First-principles data

DD-RSH-CAM predicts that Sr2SSe (R-3m) has a calculated smallest direct gap of 4.350 eV.